DFT results

With PBEsol, we obtain for VHfCN (P4/mmm) (on the lattice of TiHfCN) (remark: doubtful) a largest spin moment on one atom of 0.037 μB. Calculations on a sheet of MoTaS4 with RPBE yield a work function of 5.90 eV. Calculations on AlGaNP (Pmm2) (under biaxial strain of -1% in the (001) plane) with PBEsol (remark: doubtful) yield a density of states within about 0.2 eV of the Fermi level of 0.064 states/eV per atom. With PBE, we obtain for CuFeP (P-62m) a density of states within about 0.2 eV of the Fermi level of 0.509 states/eV per atom, a spin polarisation near the Fermi level of 5.85 % and a largest spin moment on one atom of 1.937 μB. Calculations on ordered Hf0.5Ti0.5O2 (Pmn21) (under biaxial strain of +2.25% in the (001) plane) with PBEsol yield a mean in-plane stress, positive in tension of 2.314 GPa. Calculations on Sr2PbTiO6 (P4mm) (+3% shear strain between [110] and [001]) with PBE yield a hole mass (harmonic mean over directions) of 1.552 m_e, an energy relative to the unstrained cell of 1.374 meV/atom and a shear stress of 0.981 GPa. Calculations on Ho3ScN4 (Pm-3m) with SevenNet-l3i5 (machine-learned potential) (remark: not the ground state) yield a formation energy of -1.77 eV/atom. Calculations on CsNC (Amm2) with LDA (remark: without LO-TO splitting) yield a highest zone-center phonon of 2117 cm-1.